LAK on r²SCAN geometries predicts that an O atom (bonded to 2 In and 1 Zn; 2.96 Å from the defect) at an O vacancy holding two H (charge 0; as two H on metals; the missing O was bonded to 2 In and 2 Zn; nearest metals In at 2.2 Å, In at 2.2 Å, Zn at 2.6 Å, Zn at 3.1 Å and In at 3.7 Å) in amorphous In-Ga-Zn oxide (In:Ga:Zn = 2:1:2) (remark: such values missed their lab check; a learned potential made the glass) has a ¹⁷O QCC (C_Q) of 5.32 MHz.
HSE06 on r²SCAN geometries gives an O atom (bonded to 1 In, 1 Ga and 1 Zn; 3.64 Å from the defect) at an O vacancy (charge 0; the missing O was bonded to 2 In and 1 Zn; nearest metals Zn at 1.7 Å, In at 1.9 Å, In at 2.4 Å, Zn at 2.9 Å and Zn at 3.1 Å) in melt-quenched amorphous InGaZnO4 (quench rate 270 K/ps) (remark: such values missed their lab check; a learned potential made the glass; the sign means little, as η is near 1) a ¹⁷O QCC (C_Q) of 4.96 MHz.